Computed values

[r2SCAN molecular dynamics] reconstructed, initially unterminated m-HfO₂(001) with 2 Cl substituting for each O (5.7 per nm²), recoil ejection of HfCl from the surface, 10.42 eV kick of the HfCl group as a whole away from the surface along its normal, attached through 2 Hf-O and 3 Hf-Cl bonds, Hf 2.26 Å below the topmost atom, 1.06 nm² cell at 0 K, one trajectory, fragment = kicked atoms with any co-departing ligands, minus dropped ones (remark: may be off, as the trajectory didn't conserve energy well): sphere-integrated spin magnetization of the escaping fragment at 344.74 fs = 0.00 μ_B, sphere-integrated spin magnetization of the escaping fragment at 553.18 fs = 0.00 μ_B, sphere-integrated spin magnetization of the escaping fragment at 734.17 fs = 0.00 μ_B, sphere-integrated spin magnetization of the escaping fragment at 863.11 fs = 0.00 μ_B, sphere-integrated spin magnetization of the escaping fragment at 960.09 fs = 0.00 μ_B